Computed values

MgCu3S2TeSe (Pm)
functional: GGA-PBEsol
formation enthalpy: -0.33 eV atom⁻¹

Pb₃In₄O₉ (R32)
functional: GGA-PBEsol
formation enthalpy: -1.35 eV atom⁻¹

Zr₃NbAl₂C₂ (P3̄m1), P3̄m1 configuration, 0% heteroatomic pairs
functional: r²SCAN
formation enthalpy: -0.72 eV atom⁻¹

ZnCdSe₄ (P2₁/c)
functional: SCAN+rVV10
formation enthalpy: -0.40 eV atom⁻¹

SrAu₂In₂ (P4/nmm)
functional: r²SCAN
formation enthalpy: -0.62 eV atom⁻¹

W₂Ru₃IrCo₂ (Pmm2)
functional: GGA-PBEsol
formation enthalpy: -0.10 eV atom⁻¹

CrPd₉Ag₂ (P4/mmm), FM
functional: vdW-DF-cx
remark: doubtful: it includes the strain energy of another functional's geometry
formation enthalpy: -0.03 eV atom⁻¹

SrLaSn₄ (P2/m)
functional: GGA-PBEsol
formation enthalpy: -0.54 eV atom⁻¹

Ti5Nb (Amm2)
functional: SevenNet-0 (machine-learned potential)
remark: doubtful
formation enthalpy: -0.01 eV atom⁻¹

Mn₁₃Sn₃ (Pm3̄m)
functional: r²SCAN
remark: doubtful: the cell isn't fully relaxed
formation enthalpy: 0.14 eV atom⁻¹

CuB₂SiO₆ (R3̄)
functional: GGA-PBEsol
formation enthalpy: -2.12 eV atom⁻¹

PbLa₂O₄ (Fd3̄m)
functional: r²SCAN
formation enthalpy: -2.91 eV atom⁻¹

FeRu₇ (Fm3̄m)
functional: PET-OMat-S (machine-learned potential)
formation enthalpy: 0.15 eV atom⁻¹

AgCd₂GaS₂Se₂ (Cm)
functional: r2SCAN+rVV10
remark: doubtful: it includes the strain energy of another functional's geometry
formation enthalpy: -0.60 eV atom⁻¹

Ni9SbSn2 (P4/mmm)
functional: MACE-MPA-0 (machine-learned potential)
formation enthalpy: -0.18 eV atom⁻¹

Cu2CdSnTe4 (P1)
functional: HSE06
remark: doubtful: it includes the strain energy of another functional's geometry
formation enthalpy: -0.27 eV atom⁻¹